Computed values

PBEsol predicts that Cr1 O2 Sn1 (P6₃/mmc, hexagonal) (+1.5% biaxial strain in the (11-20) plane) has a V/N of 13.4 A^3/atom.
BEEF-vdW predicts that Cu1 Li1 (Pm3̄m, cubic) has a V/N of 13.2 A^3/atom.
PET-MAD-S 1.6 (machine-learned potential) gives F6 Hg1 Li1 Rb1 (P312, trigonal) a V/N of 17.4 A^3/atom.
LDA gives MgZnO2 (P3m1) (+2% biaxial strain in the (0001) plane) a V/N of 11.5 A^3/atom.
r2SCAN gives Cu3AgIn (Cm) (at 20 GPa) a V/N of 12.9 A^3/atom.
rVV10 gives Ga2 Pt1 S4 (C2/m, monoclinic) a V/N of 21.5 A^3/atom.
LDA predicts that Al3 In3 N1 P5 (P3m1, trigonal) (+0.5% uniaxial strain along [1-100]) has a V/N of 20.7 A^3/atom.
B1WC gives Br4 Fr1 Rb3 (Cmmm, orthorhombic) a V/N of 42.9 A^3/atom.
SevenNet-l3i5 (machine-learned potential) predicts that thortveitite-type Sc₂Ge₂O₇ has a V/N of 12.9 A^3/atom.
r2SCAN gives Ga1 Hf1 Rh2 (Immm, orthorhombic) a V/N of 15.3 A^3/atom.
HSE06 predicts that Be4 Se1 Te3 (P4̄m2, tetragonal) (at 4 GPa) has a V/N of 19.8 A^3/atom.
HSE03 gives Ba1 Ir1 O6 Si1 (P312, trigonal) a V/N of 13.8 A^3/atom.
HSE06 gives BaMg2Cu2 (I4/mmm) a V/N of 24.5 A^3/atom.
TPSS gives Ag2RhCu (P4mm) a V/N of 14.9 A^3/atom.
LDA gives MoSi2-type Au₂Al (I4/mmm, tetragonal) a V/N of 15.7 A^3/atom.
PBEsol predicts that F4 Mg1 Rb1 Tl1 (I4mm, tetragonal) (-2.4% biaxial strain in the (001) plane) has a V/N of 15.8 A^3/atom.